DFT results

Crystal  Space group  Case  lab value  Theory  Remark  Result
ZrSi5C6  R3  neutral Zr_{Si} (site 3 of 3), simulation box of 24 atoms  -  GFN1-xTB (tight binding)  -  calculated largest energy gap near the Fermi level 0.831 eV; calculated energy gap between occupied and unoccupied states 0.831 eV
ZnPb  Pm-3m  -  -  WC  -  mean atomic volume 23.0 Å^3/atom
InAlN2  I-42d  neutral In vacancy, 32-atom cell  -  PBEsol  -  average outward breathing displacement of the defect's nearest neighbours 0.343 Å; max. displacement of host atoms 0.348 Å
SnSi3Ge4  P3m1  Al_{Sn}, substituted fraction x = 1/4  -  GFN1-xTB (tight binding)  -  electronic DOS in a window of about ±0.4 eV centered on the Fermi energy 0.130 states/eV per atom
AuSn  Cmcm  neutral Au_{Sn}, Sn-rich chemical potentials, 32 atoms per supercell, biaxial ε∥ = -1.5% in (11-20)  -  PET-OMat-S (machine-learned potential)  -  ΔEf 0.72 eV
(11-20)-oriented InGaZnO4 surface  R3m  slab thickness = 8.2 Å  -  HSE06  -  electron affinity χ 3.97 eV
hcp Au  P63/mmc  Pt substituting for Au, 1 in 36  -  PBE  -  substitution energy E_sub 0.12 eV
(11-20)-oriented Ga2AsSb surface  P3m1  slab thickness = 10.6 Å  -  PBE  -  surface formation energy 0.36 J m-2
(11-20)-oriented Al5P3N2 surface  R3m  slab thickness = 7.2 Å  -  HSE06  -  E_vac − E_VBM 5.93 eV
(110)-oriented InSb surface  -  slab thickness = 9.4 Å  -  SevenNet-l3i5 (machine-learned potential)  -  surface formation energy 0.27 J m-2
PtS2  P-3m1  2D form, layer count 2  -  CHGNet 0.3.0+D3(BJ) (machine-learned potential)  -  cleavage energy Ecl 0.66 J m-2
(110)-oriented AlN surface  F-43m  slab thickness = 4.7 Å  AlN (P63mc): ionisation energy = 9.5 eV (air-exposed epitaxial film, unchanged after sputter and anneal, synchrotron ARUPS)  PBE+D3(BJ)  -  E_vac − E_VBM 5.17 eV
Li2CdZnP2  R3m  -  -  PBE0@PBE  -  calculated band gap Eg 2.26 eV
(100)-oriented TiSi surface  Cmmm  slab thickness = 5.4 Å  -  PBEsol  -  work function 4.00 eV
(001)-oriented AlPO4 surface  P21  slab thickness = 4.5 Å  -  PBE  -  surface formation energy 0.45 J m-2
(100)-oriented Ge5Si surface  Imm2  d_slab = 8.1 Å, hydrogen termination  -  PBE  -  E_vac − E_VBM 4.54 eV
hexagonal GeSb4Te7  P-3m1  neutral Sb vacancy (site 2 of 2), 36-atom cell  -  r2SCAN+rVV10  -  average outward breathing displacement of the defect's nearest neighbours 0.027 Å; max. displacement of host atoms 0.238 Å
(110)-oriented YSc3InN5 surface  I4mm  slab thickness = 6.9 Å  -  HSE06+D3(BJ)  -  calculated minimum vertical band gap 1.957 eV
Ni2GeSi  Pmn21  -  -  PBEsol  -  mean atomic volume 12.5 Å^3/atom
ScIn2AlN4  P-42m  -  -  HSE06  -  calculated largest energy gap near the Fermi level 2.428 eV; calculated energy gap between occupied and unoccupied states 2.428 eV
Sn4S5Se3  P3m1  2D form, thickness 1 layer  -  HSE06@PBE  doubtful  E_vac − E_VBM 6.61 eV
TiTaSi2  R-3m  (11-20) surface, 5.4 Å film  -  PBE  -  surface formation energy 1.87 J m-2
MgCd2Te2S  Imm2  -  -  LAK  doubtful: it includes the strain energy of another functional's geometry  energy of mixing ΔE_mix (reference states: MgCd2S3 and MgCd2Te3, both in space group Imm2) 18.74 meV atom⁻¹
(110)-oriented HfTiN2 surface  P4/mmm  slab thickness = 8.8 Å  -  PBE  -  electronic DOS in a window of about ±0.2 eV centered on the Fermi energy 0.531 states/eV per atom
CuPt-ordered Ga2PAs  -  neutral As_{i}, simulation box of 28 atoms  -  PBEsol  -  net spin magnetic moment per cell 0.963 Bohr magnetons; largest on-site spin moment 0.157 Bohr magnetons
In2SbBi  -  Sn_{Bi} (site 2 of 3) in a sheet, substituted fraction x = 1/6  -  PET-OMat-S (machine-learned potential)  -  substitution energy E_sub 0.18 eV
MnNiCo2Pd12  I4/mmm  -  -  r2SCAN  -  calculated band gap Eg 0.00 eV
MoNbS4  P-6m2  neutral Nb_{Mo}, -1.2% biaxial (0001) strain, 24-atom supercell, elemental reference states  -  PBE+D3(BJ)  -  ΔEf -0.42 eV
(111)-oriented Si surface  -  d_slab = 15.8 Å, hydrogen termination  -  PBE  -  surface formation energy with respect to the bulk and H2 molecules 0.095 J m-2
TaNbRu2  P4/mmm  -  -  MACE-MPA-0 (machine-learned potential)  without LO-TO splitting  highest Γ-point phonon frequency 183 cm^-1
Cu4OS  P-43m  -  -  PBEsol  -  ΔHf -0.21 eV atom⁻¹
InGaO3  R-3  (0001) surface, 4.7 Å film  bulk InGaO3 (β-Ga2O3 type, C2/m): band gap = 3.3 eV (approximate)  PBE0@PBE  -  calculated band gap Eg 3.69 eV